First-principles data

| Formula | System | Method | Remark | Q_Bader of Br (ground state) [e] | Final-state Bader charge of Br, including the core-hole charge [e] | Bader electron gain ΔN of the adsorbate in response to core ionization (overestimates the transferred charge) |
|---|---|---|---|---|---|---|
| clean RuAl(110) surface | Br atom (bonded to Si, and to Ru of the surface; one of 2 alike) of intact adsorbed SiBr4, coverage 1.00 per nm² | r2SCAN on r2SCAN+rVV10 geometries | at best metastable, as a reacted form is lower | -0.61 | -0.09 | 0.72 |